First-principles data

Within HSE06, the (110) surface of Ga2AsBi (I-42d) (10.6 Å film) is found to have an ionization potential of 4.73 eV.
Within HSE06, a Hf atom occupying a Lu lattice site (HfLu) in double perovskite Sr₂LuBiO₆ (site fraction 1/4) (remark: doubtful) is found to have a theoretical widest gap near the Fermi level of 2.422 eV.
The (110) surface of NbNiSn (F-43m) (12.6 Å film) was studied in optB86b-vdW (remark: doubtful: it includes the strain energy of another functional's geometry), where its surface energy equals 1.60 J/m².
The (110) facet of InTaO₃ (C2/m) (thickness t = 12.5 Å) was studied in LDA, where its theoretical band gap equals 1.86 eV.
Within r²SCAN+rVV10, the (112̄0) facet of CaZnSi (P6₃/mmc) (thickness t = 4.2 Å) is found to have an electron affinity of 3.14 eV.
The (110) facet of Ba₂ZnSn (Fm3̄m) (thickness t = 5.8 Å) was studied in PBEsol, where its work function equals 2.54 eV.
B2 VRu was studied in OFR2, where its density of states within about 0.2 eV of the Fermi level equals 1.664 states/eV per atom and its mean Fermi velocity equals 3.004 10⁵ m/s.
A sheet of In4Al3GaS6Se2 was studied in PBEsol+D3 (remark: doubtful), where its electron affinity equals 4.17 eV.
A thin (112̄0)-oriented layer of MgYAu₄Zn₂ (~9 Å thick, outermost Au replaced by Ag) was studied in PBEsol, where its density of states within about 0.2 eV of the Fermi level equals 0.483 states/eV per atom.
Zn substituting for Co in Sr2CoNbO6 (Fm-3m) (1 in 4) was studied in GAM, where its theoretical gap between filled and empty levels equals 0.000 eV.
Within HSE06, BaAgInP₂ (C2/m) is found to have a theoretical band gap of 0.63 eV.
The (010) facet of TiVO₄ (Imm2) (thickness t = 5.6 Å) was studied in SOGGA, where its largest spin moment on one atom equals 0.843 μB.